Relaxed structures from a DFT study of these cases:
- an O vacancy with added 2 H near the interface of amorphous ZrO2 on amorphous Al2O3
- an O vacancy near the interface of amorphous ZrO2 on amorphous Al2O3

They can include metastable forms and reference structures, such as a clean host or a free molecule. Learned potentials proposed many of the starting structures, and made any amorphous part.

A periodic cell (Al52H2O157Zr40), relaxed in r2SCAN:
251
Lattice="11 0 0 0 11 0 0 0 23.5601" pbc="T T T"
O 0.703 4.513 0.13
Al 3.283 7.137 0.077
Zr 0.024 6.562 0.164
Zr 4.615 2.248 0.412
Zr 1.107 9.464 0.368
O 9.6 3.104 0.513
O 3.73 5.404 0.532
O 7.069 7.236 0.541
O 2.306 0.146 0.567
Zr 8.124 1.784 0.824
O 10.078 8.283 1.038
Zr 4.472 9.98 1.049
Zr 8.019 8.919 1.055
O 1.665 7.554 1.263
O 4.374 7.768 1.413
O 8.607 10.926 1.397
O 7.441 4.959 1.593
O 0.839 1.935 1.65
O 6.303 9.822 1.767
Zr 5.359 5.776 1.855
O 4.328 1.051 1.978
O 4.996 3.644 1.99
Zr 10.997 3.799 2.144
O 10.214 5.858 2.106
O 0.735 9.818 2.374
O 6.954 1.582 2.57
O 3.315 9.846 2.724
Zr 2.064 0.58 2.753
O 1.63 4.313 3.025
Zr 10.626 8.062 3.043
O 8.482 8.927 3.109
O 3.936 6.111 3.345
Zr 2.976 7.902 3.261
Zr 8.292 5.326 3.399
O 6.636 6.681 3.363
Zr 7.418 10.761 3.482
Zr 5.184 2.327 3.562
O 9.499 3.587 3.567
O 1.232 7.09 3.884
O 3.293 1.548 4.106
O 9.093 0.734 4.164
O 6.947 3.887 4.192
O 9.38 6.951 4.381
O 6.015 9.522 4.442
O 0.969 0.727 4.462
Zr 2.692 4.932 4.573
O 4.414 3.836 4.675
Zr 7.439 7.922 4.858
Zr 8.357 2.482 5.006
O 10.87 8.954 4.967
O 6.509 1.38 5.102
O 3.416 8.31 5.212
Zr 10.397 10.825 5.51
O 1.801 3.349 5.606
O 8.417 9.708 5.605
O 7.519 5.95 5.666
Zr 5.842 4.69 5.943
Zr 2.339 1.374 5.967
Zr 10.889 7.122 6.039
O 1.573 5.874 6.066
Zr 4.775 9.437 6.145
O 10.153 5.146 6.25
O 4.16 0.401 6.273
O 10.029 1.961 6.279
O 4.16 5.857 6.305
O 7.683 3.443 6.691
O 6.504 8.286 6.653
O 1.294 10.831 6.766
Zr 0.69 4.083 7.139
O 4.852 3.251 7.185
O 1.101 8.061 7.416
Zr 5.733 1.404 7.466
Zr 8.47 5.239 7.52
Zr 2.923 6.881 7.508
O 9.364 7.305 7.628
Zr 7.807 9.69 7.563
O 9.911 10.438 7.566
O 7.774 0.806 7.663
O 1.528 2.296 7.893
O 6.4 5.314 7.926
O 5.822 10.326 7.914
O 3.745 8.722 7.96
Zr 9.551 1.605 8.262
O 9.974 3.735 8.412
O 1.478 5.473 8.426
Zr 0.729 9.831 8.43
O 3.971 0.958 8.86
Zr 5.072 4.271 9.014
O 6.151 2.438 9.207
O 3.952 6.106 9.259
O 10.986 0.712 9.529
O 8.358 9.26 9.489
O 8.545 5.58 9.555
Zr 4.322 9.982 9.559
Zr 2.252 1.736 9.747
O 3.216 3.586 9.681
O 2.17 10.384 9.807
Zr 9.429 7.438 9.906
O 0.072 8.659 10.027
O 8.921 2.172 10.132
Zr 2.089 5.276 10.322
O 5.717 8.488 10.282
O 0.789 3.696 10.602
Zr 9.587 4.068 10.602
O 5.862 10.987 10.618
O 2.208 7.257 10.704
O 5.631 4.064 11.037
Zr 5.639 1.903 11.098
O 10.566 6.057 11.087
Zr 4.308 7.205 11.247
Zr 7.236 9.59 11.189
O 3.719 1.62 11.437
Zr 10.174 0.879 11.475
O 3.627 9.184 11.466
O 8.409 7.824 11.609
Zr 1.55 9.02 11.577
H 3.543 5.419 11.68
O 1.301 1.467 11.752
O 8.217 0.341 11.962
O 8.264 4.465 12.158
O 10.186 2.767 12.285
Al 0.893 3.221 12.348
Al 6.551 4.809 12.278
O 6.112 6.518 12.3
O 10.943 10.156 12.307
Al 10.678 6.313 12.848
Al 2.745 1.268 12.902
O 6.483 2.135 12.945
Al 7.501 7.353 13.141
O 0.716 4.874 13.173
O 0.854 7.622 13.154
O 6.934 9.107 13.185
Al 8.125 1.349 13.53
O 2.238 2.962 13.526
O 2.109 10.533 13.45
O 9.045 6.325 13.713
O 4.264 0.683 13.808
H 4.339 5.791 13.818
Al 2.418 6.958 13.768
O 9.83 0.777 13.881
O 6.633 4.577 14.056
Al 0.324 10.715 14.076
Al 8.425 4.562 14.153
Al 5.647 1.541 14.405
O 8.649 2.836 14.487
O 3.4 8.307 14.453
Al 3.566 10.115 14.496
O 7.04 0.475 14.734
Al 1.561 4.182 14.805
O 4.536 5.826 14.793
Al 6.875 9.701 14.856
O 6.747 7.37 14.954
O 0.873 1.253 15.088
Al 10.243 2.162 15.096
O 2.012 5.924 15.235
Al 4.884 7.638 15.273
O 10.847 3.9 15.446
Al 5.564 4.528 15.422
O 10.833 9.691 15.431
O 5.205 9.546 15.49
O 5.28 2.759 15.659
O 8.248 9.199 15.847
O 8.42 5.222 15.984
O 3.149 10.95 15.999
Al 8.206 7.331 16.098
Al 2.192 1.432 16.233
O 2.399 3.275 16.164
O 9.986 7.099 16.383
O 9.679 1.26 16.524
Al 10.262 5.222 16.602
Al 9.344 10.45 16.558
Al 0.061 8.477 16.698
O 4.316 7.31 16.904
Al 2.31 6.296 17
O 5.894 4.895 17.131
Al 4.354 10.351 17.236
Al 5.548 2.379 17.445
O 1.633 7.949 17.354
O 0.746 5.525 17.524
O 7.281 2.871 17.599
Al 7.691 4.693 17.563
O 5.379 0.704 17.683
O 7.366 7.151 17.688
O 8.046 0.016 17.817
Al 8.562 1.688 17.781
O 10.345 9.699 17.837
O 2.486 1.606 17.943
Al 2.522 3.442 17.971
Al 5.625 7.613 18.036
O 9.589 4.407 18.111
O 3.204 5.195 18.102
O 5.515 9.326 18.202
O 2.953 10.109 18.39
O 4.411 3.174 18.622
Al 4.909 4.982 18.682
Al 2.134 8.685 18.89
Al 6.832 10.312 18.856
O 1.145 3.573 19.136
Al 0.15 5.084 19.212
O 7.636 5.143 19.3
O 9.167 2.082 19.361
O 5.318 6.586 19.395
Al 10.68 10.391 19.434
Al 2.659 0.54 19.451
Al 8.015 6.995 19.472
O 0.832 0.664 19.719
O 9.747 6.894 19.654
O 7.623 8.885 19.665
Al 8.818 3.858 19.812
O 0.694 9.019 19.866
O 1.133 6.27 20.155
O 3.062 7.935 20.156
O 6.691 0.445 20.293
Al 0.955 2.332 20.385
O 2.71 2.018 20.491
O 5.338 4.441 20.48
Al 3.953 3.219 20.595
Al 0.017 7.577 20.609
O 9.438 10.791 20.588
Al 8.257 1.286 20.73
O 10.261 4.277 20.748
O 3.728 10.653 20.753
Al 2.698 6.325 21.002
O 7.826 3.052 21.07
Al 5.722 6.1 21.202
O 7.264 6.995 21.186
O 2.963 4.539 21.336
Al 5.256 0.297 21.448
Al 7.228 8.739 21.376
Al 3.948 8.897 21.387
O 5.043 2.23 21.605
O 5.641 9.383 21.698
Al 6.363 3.471 21.857
O 4.313 6.962 21.945
O 0.404 2.413 22.092
O 0.059 8.084 22.311
Al 9.501 10.63 22.341
O 8.441 1.016 22.498
Al 10.32 3.862 22.554
O 6.373 5.083 22.61
O 8.374 9.295 22.591
O 1.936 6.359 22.65
O 9.394 5.513 22.942
O 3.095 8.931 23.038
Al 2.466 4.55 23.106
O 0.047 10.965 23.067
O 5.083 0.349 23.227
O 2.732 2.775 23.422
Al 1.242 1.528 23.477
O 6.565 2.702 23.506
Al 7.738 5.709 23.537

A periodic cell (Al52H2O157Zr40), relaxed in r2SCAN:
251
Lattice="11 0 0 0 11 0 0 0 23.5601" pbc="T T T"
O 0.703 4.503 0.128
Al 3.283 7.127 0.082
Zr 0.022 6.553 0.158
Zr 4.621 2.236 0.405
Zr 1.11 9.46 0.364
O 9.604 3.092 0.511
O 3.728 5.397 0.539
O 7.072 7.243 0.502
O 2.311 0.14 0.559
Zr 8.128 1.775 0.805
O 10.088 8.275 1.042
Zr 4.485 9.968 1.045
Zr 8.033 8.909 1.064
O 1.655 7.551 1.276
O 4.381 7.757 1.413
O 8.612 10.916 1.378
O 0.85 1.927 1.65
O 7.448 4.971 1.577
Zr 5.373 5.764 1.847
O 6.311 9.809 1.773
O 4.332 1.043 1.973
O 5.007 3.635 1.981
Zr 0.017 3.791 2.142
O 10.227 5.848 2.104
O 0.745 9.827 2.37
O 6.963 1.576 2.549
Zr 2.083 0.573 2.749
O 3.326 9.838 2.716
Zr 10.665 8.056 3.039
O 1.641 4.295 3.05
O 8.508 8.934 3.114
O 6.665 6.693 3.35
Zr 3.011 7.896 3.271
Zr 8.321 5.335 3.384
O 3.967 6.102 3.352
Zr 7.435 10.769 3.477
Zr 5.207 2.323 3.557
O 9.521 3.591 3.564
O 1.269 7.077 3.904
O 9.121 0.726 4.15
O 3.331 1.519 4.119
O 6.97 3.881 4.169
O 9.427 6.958 4.375
O 0.994 0.732 4.46
O 6.05 9.535 4.454
Zr 2.72 4.931 4.583
O 4.439 3.83 4.67
Zr 7.482 7.928 4.853
Zr 8.39 2.478 4.994
O 10.921 8.957 4.963
O 6.548 1.373 5.082
O 3.463 8.327 5.207
Zr 10.42 10.824 5.508
O 1.853 3.355 5.646
O 7.587 5.941 5.619
O 8.464 9.701 5.621
Zr 5.894 4.701 5.905
Zr 2.364 1.371 5.964
Zr 10.954 7.138 6.042
O 1.638 5.885 6.098
Zr 4.815 9.447 6.161
O 4.18 0.417 6.345
O 10.058 1.938 6.273
O 10.239 5.159 6.263
O 4.215 5.859 6.304
O 7.756 3.459 6.672
O 6.544 8.283 6.651
O 1.326 10.818 6.763
O 4.957 3.269 7.172
Zr 0.763 4.103 7.194
Zr 5.782 1.415 7.514
Zr 8.543 5.252 7.495
Zr 2.983 6.871 7.53
O 1.141 8.061 7.453
O 9.397 7.317 7.624
Zr 7.853 9.675 7.577
O 9.951 10.441 7.573
O 7.815 0.804 7.677
O 1.573 2.276 7.922
O 6.484 5.371 7.865
O 5.875 10.325 7.928
O 3.783 8.725 7.959
Zr 9.594 1.604 8.26
O 10.034 3.743 8.423
Zr 0.771 9.857 8.439
O 1.563 5.48 8.476
O 4.135 1.027 8.986
Zr 5.212 4.319 8.973
O 6.279 2.508 9.219
O 4.072 6.104 9.259
O 0.013 0.693 9.545
O 8.569 5.582 9.542
O 8.424 9.276 9.512
O 3.365 3.54 9.612
Zr 4.372 9.993 9.562
Zr 2.243 1.712 9.795
O 2.233 10.467 9.758
Zr 9.434 7.425 9.937
H 1.328 7.539 10.008
O 8.978 2.169 10.127
O 0.156 8.59 10.051
O 5.768 8.517 10.215
Zr 2.335 5.147 10.321
O 2.165 7.286 10.494
O 0.947 3.62 10.618
Zr 9.602 4.077 10.619
O 5.855 -0.001 10.721
Zr 5.535 1.937 11.025
O 5.544 4.13 11.053
O 10.556 6.034 11.127
Zr 4.399 7.19 11.228
Zr 7.252 9.598 11.196
O 3.643 9.157 11.422
Zr 10.171 0.877 11.482
O 3.633 1.668 11.483
O 8.425 7.829 11.62
O 1.257 1.4 11.825
Zr 1.596 9.011 11.768
O 8.231 0.336 11.951
O 8.223 4.458 12.121
O 10.193 2.791 12.261
Al 6.515 4.82 12.286
H 3.17 5.912 12.278
O 6.134 6.553 12.264
O 10.931 10.102 12.335
Al 0.909 3.192 12.366
O 6.425 2.136 12.871
Al 10.753 6.272 12.884
Al 2.715 1.245 12.954
O 1.059 7.489 13.136
O 0.728 4.812 13.21
Al 7.524 7.352 13.151
O 6.946 9.107 13.191
Al 8.081 1.368 13.487
O 2.096 10.472 13.453
O 2.235 2.928 13.563
O 9.084 6.304 13.702
O 4.225 0.663 13.833
O 9.809 0.791 13.849
Al 2.693 6.703 13.85
O 6.602 4.628 14.052
Al 0.286 10.713 14.087
Al 8.387 4.576 14.156
O 3.492 8.264 14.271
Al 5.6 1.585 14.364
O 8.617 2.843 14.444
Al 3.58 10.064 14.493
O 4.361 5.91 14.628
O 7 0.514 14.697
Al 1.518 4.116 14.847
Al 6.843 9.747 14.842
O 6.756 7.315 14.931
O 0.84 1.226 15.088
Al 10.195 2.152 15.086
Al 4.899 7.568 15.214
Al 5.374 4.654 15.301
O 1.94 5.855 15.277
O 10.788 9.67 15.416
O 5.188 2.849 15.547
O 10.807 3.861 15.475
O 5.188 9.534 15.473
O 8.204 9.201 15.829
O 8.406 5.22 15.975
O 3.052 10.842 15.99
Al 8.18 7.331 16.097
Al 2.16 1.366 16.249
O 2.36 3.218 16.189
O 9.956 7.098 16.389
O 9.607 1.237 16.492
Al 10.215 5.201 16.614
Al 9.305 10.433 16.551
Al 0.036 8.469 16.693
O 4.32 7.365 16.874
Al 2.228 6.261 17.015
O 5.821 4.899 17.061
Al 4.342 10.336 17.203
Al 5.472 2.442 17.321
O 1.608 7.935 17.344
O 5.273 0.772 17.47
O 7.22 2.861 17.526
Al 7.614 4.664 17.503
O 0.683 5.516 17.551
Al 8.478 1.666 17.745
O 7.34 7.17 17.683
O 10.323 9.702 17.826
O 8.001 10.983 17.81
O 2.441 1.562 17.956
Al 2.499 3.404 17.983
Al 5.604 7.643 18.021
O 9.549 4.368 18.104
O 3.159 5.197 18.098
O 5.53 9.367 18.221
O 2.963 10.082 18.403
O 4.37 3.181 18.59
Al 4.875 4.995 18.642
Al 2.122 8.665 18.881
Al 6.896 10.229 18.913
O 1.123 3.556 19.146
Al 0.105 5.062 19.229
O 7.582 5.115 19.245
O 9.102 2.055 19.317
O 5.297 6.593 19.374
Al 10.669 10.378 19.429
Al 2.653 0.51 19.459
Al 7.995 6.946 19.457
O 0.826 0.634 19.75
O 9.73 6.83 19.651
O 7.66 8.829 19.705
Al 8.779 3.833 19.768
O 0.663 8.986 19.84
O 1.107 6.236 20.175
O 3.033 7.917 20.162
O 6.676 0.418 20.277
Al 0.958 2.311 20.39
O 2.712 2.002 20.482
O 5.319 4.433 20.455
Al 3.947 3.211 20.578
Al 10.993 7.549 20.6
O 9.419 10.78 20.573
Al 8.236 1.276 20.712
O 10.214 4.238 20.738
O 3.717 10.632 20.768
O 7.798 3.038 21.044
Al 2.676 6.308 21.005
Al 5.694 6.078 21.185
O 7.257 6.937 21.184
O 2.956 4.525 21.339
Al 5.251 0.276 21.441
Al 7.229 8.677 21.412
Al 3.942 8.873 21.385
O 5.033 2.217 21.593
O 5.643 9.352 21.686
Al 6.347 3.459 21.844
O 4.302 6.949 21.94
O 0.409 2.408 22.093
O 0.047 8.067 22.3
Al 9.496 10.621 22.328
O 8.437 1.009 22.479
Al 10.312 3.85 22.546
O 6.343 5.065 22.608
O 8.38 9.279 22.595
O 1.934 6.351 22.661
O 9.392 5.503 22.935
O 3.096 8.916 23.043
Al 2.468 4.539 23.109
O 0.045 10.953 23.056
O 5.099 0.334 23.221
O 2.736 2.766 23.425
Al 1.247 1.52 23.474
O 6.566 2.691 23.493
Al 7.726 5.706 23.506

A periodic cell (Al52H2O157Zr40), relaxed in r2SCAN:
251
Lattice="11 0 0 0 11 0 0 0 23.5601" pbc="T T T"
O 0.701 4.502 0.128
Al 3.282 7.128 0.087
Zr 0.026 6.553 0.161
Zr 4.616 2.227 0.404
Zr 1.113 9.456 0.367
O 9.601 3.093 0.513
O 3.728 5.395 0.544
O 7.072 7.241 0.519
O 2.312 0.137 0.573
Zr 8.129 1.773 0.823
O 10.086 8.273 1.043
Zr 8.03 8.909 1.069
Zr 4.479 9.966 1.057
O 1.667 7.551 1.268
O 4.38 7.757 1.42
O 8.612 10.916 1.409
O 7.449 4.963 1.58
O 0.839 1.921 1.655
Zr 5.367 5.757 1.846
O 6.31 9.811 1.776
O 4.341 1.033 1.977
O 5.005 3.625 1.984
Zr 0.007 3.789 2.138
O 10.221 5.848 2.107
O 0.737 9.82 2.373
O 6.971 1.572 2.58
O 3.324 9.833 2.74
Zr 2.069 0.568 2.757
O 1.642 4.299 3.022
Zr 10.649 8.056 3.042
O 8.496 8.921 3.119
O 3.956 6.093 3.345
Zr 3.001 7.887 3.273
Zr 8.309 5.323 3.384
O 6.655 6.675 3.358
Zr 7.438 10.754 3.486
Zr 5.194 2.31 3.555
O 9.515 3.581 3.565
O 1.256 7.09 3.872
O 3.301 1.537 4.104
O 9.11 0.722 4.182
O 6.969 3.882 4.185
O 9.397 6.944 4.38
O 6.031 9.514 4.447
O 0.987 0.71 4.477
Zr 2.711 4.91 4.567
O 4.435 3.817 4.664
Zr 7.454 7.911 4.862
Zr 8.382 2.48 5.008
O 10.889 8.945 4.97
O 6.527 1.378 5.117
O 3.435 8.27 5.25
Zr 10.416 10.81 5.525
O 1.826 3.333 5.612
O 8.439 9.689 5.62
O 7.532 5.947 5.671
Zr 5.866 4.677 5.928
Zr 2.359 1.358 5.976
O 1.57 5.865 6.037
Zr 10.884 7.115 6.047
Zr 4.799 9.434 6.15
O 4.188 0.394 6.258
O 10.053 1.967 6.286
O 10.151 5.138 6.252
O 4.171 5.829 6.271
O 7.693 3.433 6.689
O 6.519 8.281 6.662
O 1.325 10.812 6.784
Zr 0.69 4.069 7.122
O 4.87 3.232 7.163
Zr 5.776 1.4 7.43
Zr 2.943 6.897 7.44
O 1.107 8.052 7.415
Zr 8.478 5.235 7.536
O 9.374 7.302 7.636
Zr 7.831 9.678 7.577
O 9.941 10.424 7.575
O 7.813 0.795 7.666
O 1.495 2.28 7.895
O 6.414 5.297 7.921
O 5.843 10.333 7.912
O 3.747 8.734 7.956
Zr 9.588 1.603 8.273
O 9.979 3.74 8.422
O 1.505 5.47 8.39
Zr 0.754 9.815 8.452
O 3.959 0.952 8.837
Zr 5.075 4.24 8.989
O 6.16 2.409 9.192
O 3.994 6.128 9.177
O 0.003 0.692 9.545
O 8.395 9.271 9.507
Zr 4.319 10.002 9.547
O 3.211 3.582 9.618
O 8.566 5.591 9.571
Zr 2.251 1.727 9.741
O 2.19 10.377 9.834
Zr 9.452 7.437 9.937
O 8.951 2.165 10.145
O 0.114 8.636 10.058
O 5.752 8.473 10.192
Zr 2.077 5.264 10.274
O 0.807 3.691 10.606
Zr 9.581 4.069 10.634
O 5.841 10.964 10.647
O 2.258 7.227 10.684
O 5.655 4.051 11.005
Zr 5.655 1.901 11.099
O 10.598 6.053 11.122
Zr 4.404 7.186 11.085
Zr 7.256 9.603 11.198
O 3.728 1.64 11.427
H 3.677 5.327 11.401
Zr 10.189 0.875 11.493
O 3.667 9.115 11.459
O 8.425 7.84 11.619
Zr 1.576 8.968 11.628
O 1.312 1.46 11.749
O 8.208 0.35 11.951
O 8.234 4.459 12.157
O 6.133 6.547 12.22
O 10.208 2.779 12.297
Al 6.515 4.823 12.281
O 10.954 10.129 12.316
Al 0.924 3.206 12.354
H 3.414 6.576 12.643
Al 2.765 1.255 12.898
O 6.476 2.16 12.941
Al 10.777 6.297 12.89
Al 7.509 7.35 13.143
O 0.809 4.851 13.177
O 1.053 7.538 13.172
O 6.939 9.114 13.182
O 2.12 10.53 13.431
Al 8.11 1.367 13.524
O 2.246 2.916 13.554
O 9.1 6.313 13.699
O 4.274 0.682 13.811
O 9.826 0.784 13.855
Al 2.612 6.833 14
O 6.594 4.659 14.057
Al 0.33 10.717 14.082
Al 8.387 4.582 14.159
Al 5.631 1.587 14.416
O 3.442 8.332 14.417
O 8.632 2.851 14.471
Al 3.579 10.116 14.497
O 7.03 0.504 14.724
Al 1.545 4.129 14.838
O 4.346 5.942 14.75
O 6.76 7.348 14.936
Al 6.862 9.732 14.851
O 0.845 1.243 15.108
Al 10.218 2.163 15.093
Al 5.384 4.679 15.332
O 1.894 5.876 15.331
Al 4.889 7.601 15.278
O 10.82 9.68 15.418
O 10.827 3.886 15.453
O 5.214 9.563 15.502
O 5.208 2.866 15.574
O 8.234 9.205 15.833
O 8.409 5.236 15.979
O 3.092 10.903 15.994
Al 8.193 7.336 16.103
O 2.377 3.25 16.197
Al 2.174 1.4 16.252
O 9.972 7.102 16.392
O 9.621 1.252 16.5
Al 10.227 5.208 16.615
Al 9.326 10.446 16.552
Al 0.048 8.477 16.695
O 4.337 7.415 16.945
O 5.839 4.906 17.093
Al 2.212 6.262 17.065
Al 4.375 10.351 17.204
Al 5.487 2.463 17.347
O 1.611 7.939 17.362
O 5.292 0.793 17.489
Al 7.635 4.673 17.519
O 7.235 2.871 17.551
O 0.676 5.515 17.584
O 7.361 7.181 17.699
Al 8.496 1.676 17.757
O 10.338 9.709 17.829
O 8.027 10.99 17.824
O 2.444 1.586 17.963
Al 2.503 3.421 17.999
O 9.543 4.364 18.099
O 3.167 5.213 18.132
Al 5.633 7.673 18.067
O 5.555 9.396 18.254
O 2.979 10.097 18.394
O 4.375 3.196 18.611
Al 4.889 5.014 18.662
Al 2.145 8.681 18.884
Al 6.928 10.24 18.934
O 1.126 3.565 19.165
O 9.115 2.06 19.335
Al 0.103 5.071 19.255
O 7.598 5.123 19.266
O 5.324 6.605 19.407
Al 10.681 10.383 19.431
Al 2.667 0.52 19.455
Al 8.014 6.945 19.476
O 9.749 6.829 19.663
O 7.678 8.827 19.723
O 0.839 0.637 19.752
Al 8.782 3.834 19.779
O 0.682 8.995 19.846
O 1.12 6.241 20.188
O 3.047 7.921 20.167
O 6.695 0.424 20.298
Al 0.97 2.309 20.397
O 2.723 2.004 20.491
O 5.335 4.437 20.472
Al 3.959 3.215 20.581
Al 0.013 7.56 20.605
O 9.433 10.783 20.58
Al 8.251 1.282 20.731
O 10.213 4.25 20.747
O 3.727 10.633 20.768
Al 2.69 6.31 21.01
O 7.812 3.043 21.067
Al 5.707 6.081 21.205
O 7.275 6.936 21.212
O 2.968 4.526 21.347
Al 5.259 0.275 21.446
Al 7.237 8.676 21.426
Al 3.95 8.877 21.391
O 5.041 2.217 21.602
O 5.652 9.351 21.692
Al 6.353 3.459 21.859
O 4.308 6.951 21.953
O 0.407 2.408 22.096
O 0.058 8.076 22.307
Al 9.508 10.619 22.332
O 8.449 1.005 22.498
Al 10.31 3.851 22.548
O 6.342 5.063 22.63
O 8.387 9.283 22.606
O 1.937 6.348 22.663
O 9.394 5.506 22.943
O 3.101 8.921 23.047
Al 2.468 4.537 23.112
O 0.051 10.956 23.064
O 5.092 0.327 23.225
O 2.731 2.763 23.432
Al 1.243 1.517 23.481
O 6.567 2.68 23.506
Al 7.73 5.71 23.513
